Within r²SCAN, Pd7PtIn2Al2 [Pm, monoclinic] is found to have a formation energy of -0.68 eV/atom.
Pb15PdZr4Ti12O48 [Cm, monoclinic] was studied in r2SCANh, where its magnetic moment equals 0.00 μB/atom.
AgFe2F7 [P-1, triclinic] was studied in r²SCAN, where its largest atomic moment equals 3.99 μB, its magnetisation equals 0.00 T and its lead of parallel spins over the best other order equals -114 meV per magnetic atom.
Within r2SCAN+rVV10, yttrium(III) iodide [R-3, rhombohedral] (no spin) is found to have a density of 4.62 g/cm³ and a cohesive energy of 3.80 eV/atom. In experiments on YI3 (R-3), the cohesive energy is 3.46 eV per atom (heats of formation). In experiments on YI3 (trigonal, R-3), the density is 4.62 g/cm³.
Within r2SCAN+rVV10, ordered CdTe0.25Se0.25S0.5 [I-42m, tetragonal] is found to have a calculated band gap of 1.09 eV.
the diyttrium carbide electride (10-17) surface was studied in r2SCAN+rVV10, where its surface energy equals 1.17 J/m2.
SrLa3Ta2V2O12 [P1, triclinic] was studied in r²SCAN, where its magnetic moment equals 0.00 μB/atom.
Li2ZnSi [P63/mmc, hexagonal] was studied in r²SCAN, where its magnetic moment equals 0.00 μB/atom.
Within r2SCAN+rVV10, KTaW5S12 [Pm, monoclinic] is found to have a density of 5.84 g/cm³, an energy above competing phases of -6 meV/atom and a cohesive energy of 5.67 eV/atom.
CsBiWO6 [Imma, orthorhombic] was studied in r2SCAN+U, where its shear modulus equals 72 GPa and its Young's modulus equals 176 GPa.
Within r²SCAN, ordered Ta0.5Nb0.5C [Fd-3m, cubic] is found to have a magnetic moment of 0.00 μB/atom.
Cd3Zn7Al4Se15 [P1] was studied in r2SCANh, where its calculated band gap equals 2.85 eV.
Li3NbSe4 [Pna21] was studied in r2SCAN+rVV10, where its volume equals 24.4 Å³/atom.
Within r²SCAN, Sr2CuRuO6 [P21/m, monoclinic] is found to have a magnetic moment of 0.00 μB/atom.
Sr3PtZr2O9 [P21/c, monoclinic] was studied in r²SCAN, where its overpotential of oxygen evolution equals 0.40 V, its free energy of the step from OH to O equals 1.57 eV, its free energy of adsorbed OH equals 0.55 eV and its distance from 1.6 eV of the free energy of the step from OH to O equals 0.03 eV.
Within the study of doping limits (r2SCAN+rVV10, against HSE06's band edges), ordered In0.25Ga0.75Te [R3m, rhombohedral] is found to have a p-type doping limit above the valence-band top of -0.88 eV and a n-type doping limit below the conduction-band bottom of -0.04 eV.
Within r²SCAN, AlSiCN [Pmm2] is found to have a bulk modulus of 218 GPa.
Within HSE, Hf2TaO5N [P21/c, monoclinic] (remark: without LO-TO splitting) is found to have a highest zone-center phonon of 819 cm-1.
the iron sesquioxide (100) surface [Pnnm, orthorhombic] was studied in r²SCAN, where its surface energy equals 1.07 J/m2. When Fe2O3 (haematite, R-3c) is measured, the mean surface energy is 1.357 J/m² (surface free energy in vacuo).
Within r²SCAN, the GdYGaHf3N3 (20-1) surface [C2/m, monoclinic] is found to have a surface energy of 1.95 J/m2.
Within r2SCAN+D4, Al5Ta24Se49 [Pm, monoclinic] is found to have a magnetic moment of 0.00 μB/atom.
ordered GaAl2O5 [Pnnm, orthorhombic] was studied in HSE, where its calculated band gap equals 5.67 eV.
Within r²SCAN, thorium monophosphide [Fm-3m, cubic] is found to have a magnetic moment of 0.00 μB/atom.
PdAg4Au7 [P3m1, trigonal] was studied in r²SCAN, where its density equals 15.42 g/cm³, its energy above competing phases equals 14 meV/atom, its cohesive energy equals 3.37 eV/atom and its states at Fermi level equals 0.28 per eV per atom.